DFT results

Calculations on RbAgAc2Se4 [#166] with r2SCAN+rVV10 yield a crystallographic density Dx of 6.37 g/cm3, a signed distance to the hull of all other phases (positive above) of 66 meV/atom and a cohesive energy of the solid of 4.57 eV atom⁻¹.
With DFT-r2SCAN, we obtain for Na3Cr2H9 [#160] an enthalpy of formation of -0.2 eV atom⁻¹.
Calculations on CrThTe3 [#62] with DFT-r2SCAN yield a volume per atom of 30 Å3/atom.
Calculations on LuCoBe [#62] with DFT-r2SCAN yield an enthalpy of formation of -0.1 eV atom⁻¹.
With DFT-PBE, we obtain for LaCuAl3 [I4mm] a crystallographic density Dx of 4.75 g/cm3, a signed distance to the hull of all other phases (positive above) of -31 meV/atom, a cohesive energy of the solid of 4.09 eV atom⁻¹ and a total density of states (TDOS) at EF of 0.29 per eV per atom.
With DFT-r2SCAN, we obtain for Gd3Si2O6Cl5 [C2/m] a crystallographic density Dx of 4.16 g/cm3, a signed distance to the hull of all other phases (positive above) of 2 meV/atom and a cohesive energy of the solid of 5.86 eV atom⁻¹.
With DFT-r2SCAN, we obtain for Ba2Cu(PO4)2 [#12] a crystallographic density Dx of 4.21 g/cm3, a signed distance to the hull of all other phases (positive above) of -11 meV/atom and a cohesive energy of the solid of 5.56 eV atom⁻¹.
With DFT-r2SCAN, we obtain for Ti3Sn [#63] a volume per atom of 18 Å3/atom.
With DFT-HSE06, we obtain for Lu2HgF8 [#63] a net magnetization of 0.0 Bohr magnetons per atom.
Calculations on Sr2ZnO2I2 [#139] with DFT-HSE06 yield a theoretical Eg^dir of 4.02 eV.
Calculations on Bi2Si2O7 [#147] with DFT-PBE yield a crystallographic density Dx of 4.17 g/cm3 and a cohesive energy of the solid of 5.17 eV atom⁻¹.
Calculations on Tl2Ag2SnS4 [Ibam] with DFT-HSE06 yield a theoretical Eg^dir of 2.45 eV.
With DFT-r2SCAN, we obtain for CrNiPt [Imm2] a site magnetic moment (max.) of 2.72 Bohr magnetons, a magnetic polarization J of 0.00 T, an abs(P(EF)) of 0.0 % and an energy gain of the FM state over the most stable alternative spin configuration of -302 meV per magnetic atom.
With DFT-HSE06, we obtain for NaBeP [P4/nmm] an enthalpy of formation of -0.5 eV atom⁻¹.
With r2SCAN+rVV10, we obtain for PbC6ClF [P-1] an enthalpy of formation of -0.6 eV atom⁻¹.
Calculations on Li2CoSe2 [#72] with DFT-r2SCAN yield a site magnetic moment (max.) of 2.30 Bohr magnetons, a magnetic polarization J of 0.00 T and an energy gain of the FM state over the most stable alternative spin configuration of -125 meV per magnetic atom.